crystal	system	functional	electron work function [eV]
Ru	(0001) film, about 11 Å thick	BLYP	4.65